First-principles data

| Formula | Space group | Case | Functional | Remark | Result |
|---|---|---|---|---|---|
| HfPt4Se9Te | No. 156 | V_Pt[0] (site 2 of 4), 45-atom host supercell, chemical potentials taken from the elemental phases | HSE06+D3(BJ) | doubtful: it includes the strain energy of another functional's geometry | energy of formation 4.24 eV |
| Sb3SnTe4Y8 | No. 166 | Lu_Y (next to 2 Sb, 1 Sn and 3 Te), doped with 12.5% lutetium | r2SCAN+rVV10 | - | N(E) within ~0.4 eV of E_F 0.337 states/eV per atom |
| spinel magnesium orthogermanate | - | Au_Ge, 1 out of 8 | MS-B86bl | - | total spin moment per cell 3 Bohr magnetons; maximum local spin moment 1.046 Bohr magnetons |
| zirconium lead oxide (ZrPbO4) | No. 109 | - | MACE-MPA-0+D3(BJ) (machine-learned potential) | - | elastic stiffness constant C44 60.89 GPa; Voigt-Reuss-Hill Poisson ratio ν_VRH 0.327; speed of sound (longitudinal, polycrystalline) 5.719 km s⁻¹; polycrystalline transverse sound velocity 2.902 km s⁻¹; Θ_D (elastic) 403.2 K |
| S2Se4Sn2Ta | No. 156 | V_Se[0] (site 2 of 4), supercell of 36 atoms | r2SCAN+D3(BJ) | - | mean outward NN displacement Δr around the defect -0.017 angstrom; largest displacement magnitude among host-lattice atoms 0.659 angstrom |
| Mo2S5Te3W2 | No. 156 | V_Te[0] (site 1 of 3), supercell of 48 atoms | r2SCAN+rVV10 | - | total spin moment per cell 0.077 Bohr magnetons; maximum local spin moment 0.020 Bohr magnetons |
| Au2Ca2PSb | No. 156 | V_Ca[0] (site 1 of 2), 24-atom host supercell, chemical potentials taken from the elemental phases | SCAN+rVV10 | doubtful: it includes the strain energy of another functional's geometry | energy of formation 3.79 eV |
| beta-indium monoselenide | - | Cd_In, 1 out of 16 | rVV10 | doubtful | substitution energy 0.54 eV |
| Zr-Ta-Ru compound ZrTaRu | - | (110) thin film, roughly 11 angstroms thick | DFT (LDA) | - | N(E) within ~0.2 eV of E_F 0.832 states/eV per atom |
| hafnium cobalt nickel silicide (Hf2CoNi3Si4) | No. 115 | - | DFT (r2SCAN) | - | length of lattice vector a 3.729 angstrom; unit-cell parameter c 9.588 angstrom |
| Ru-Co-Ni compound Ru2CoNi | No. 187 | (11-20) face, t_film = 6.5 Å | hybrid DFT (HSE06) | - | N(E) within ~0.2 eV of E_F 0.413 states/eV per atom; spin polarisation near the Fermi level -11.01 %; maximum local spin moment 2.223 Bohr magnetons |
| Ge2SeTe | - | atomically thin sheet | DFT (PBEsol) | - | length of lattice vector a 4.052 angstrom; b-axis lattice constant 4.184 angstrom; thickness t measured between outermost atomic centres 2.842 angstrom |
| gasparite-(La) (lanthanum arsenate) | - | V_O[0] (site 4 of 4), supercell of 24 atoms | GW (G₀W₀@r2SCAN) | doubtful: a single step from semilocal orbitals may not be sound here | calculated max. energy gap near E_F 6.940 eV; calculated E_gap (HOMO-LUMO) 6.940 eV |
| Ca3SiO | Imma | Sc substituting for Ca (11-fold site), 4.17% Sc | DFT (PBEsol) | doubtful | total spin moment per cell 0.109 Bohr magnetons; maximum local spin moment 0.034 Bohr magnetons |
| cesium cadmium nickel fluoride (Cs2CdNiF6) | No. 225 | - | hybrid DFT (HSE06) | not the ground state | calculated max. energy gap near E_F 5.536 eV; calculated E_gap (HOMO-LUMO) 5.536 eV; maximum local spin moment 1.813 Bohr magnetons |
| La-Ga-Al compound LaGa2Al4 | No. 65 | (100) face, t_film = 6.3 Å | DFT (PBEsol) | doubtful | N(E) within ~0.2 eV of E_F 0.578 states/eV per atom |
| Ge2Nb3SiTi3 | No. 189 | (10-10) face, t_film = 11.8 Å | HSE12s | - | vacuum work function 4.03 eV |
| Mg-Pd-Cu compound Mg2Pd3Cu3 | No. 47 | V_Cu[0] (next to 4 Cu, 4 Mg and 4 Pd), supercell of 32 atoms | DFT (r2SCAN) | - | N(E) within ~0.4 eV of E_F 0.260 states/eV per atom |
| indium aluminum selenide (In3AlSe6) | No. 8 | P_Se (site 2 of 6), 1 out of 18 | rVV10 | - | substitution energy 1.95 eV |
| Y6MnSn2 | P-62m | (10-10) surface, 20.9 Å film | DFT (r2SCAN) | - | N(E) within ~0.2 eV of E_F 0.651 states/eV per atom; maximum local spin moment 4.116 Bohr magnetons |
| Mg3BN3 (magnesium boron nitride) | No. 123 | Fe_B, 1 out of 8 | DFT (PBEsol) | - | total spin moment per cell 1 Bohr magnetons |
| Sr-Pd-Bi compound SrPd4Bi2 | - | (001) thin film, ≈11-Å-thick layer with the outermost Bi substituted by Sb, indices in the ordered crystal's lattice basis | N12 | - | vacuum work function 3.59 eV |
| MnAlGe (manganese aluminum germanide) | No. 107 | - | DFT (PBEsol) | - | bulk modulus K 165 GPa |
| Ga3Al2BAs6 | P3m1 | neutral Ga-on-As antisite (site 5 of 6), 48-atom cell | hybrid DFT (HSE06) | - | calculated E_gap (HOMO-LUMO) 0.000 eV |